the gas-phase reaction TiCpCl3 → TiCl3 + Cp was studied in ωB97M-V//PBE0-D3(BJ) (remark: not checked against measurements; unsure, as CCSD(T) disagrees), where its Gibbs energy of reaction at 700 K and 1 bar equals 154 kJ/mol.
Within ωB97M-V//PBE0-D3(BJ), the gas-phase reaction Sn(C5Me5)2 → Sn(C5Me5) + C5Me5 (remark: not checked against measurements) is found to have a Gibbs energy of reaction at 700 K and 1 bar of 95 kJ/mol.
Within ωB97M-V//PBE0-D3(BJ), the gas-phase reaction [Sr(Me-amd)2]2 → 2 Sr(Me-amd)2 (Me-amd: N,N'-dimethylacetamidinato) (remark: not checked against measurements) is found to have a Gibbs energy of reaction at 700 K and 1 bar of 64 kJ/mol.